DFT results

DD-PBE0 on HSE06 geometries gives a nickel atom occupying an aluminum lattice site in AlN (charge -2, spin 1/2, about Cs symmetry, nucleus: Al with 4 N at 1.88 to 1.89 Å, 5.06 Å from the atom with the most spin) a quadrupole coupling constant CQ(²⁷Al) of -0.50 MHz and an atomic spin population (Voronoi partitioning) of 0.001 electrons.
r2SCAN on HSE06 geometries gives the carbon-carbon pair (C_O–C_O) in alpha-Al2O3 (charge +1, spin 1/2, about C1 symmetry, nucleus: Al with 5 O at 1.86 to 1.97 Å and 1 C at 2.04 Å, 2.78 Å from the atom with the most spin) (remark: the sign means little, as η is near 1) a quadrupole coupling constant CQ(²⁷Al) of 3.55 MHz.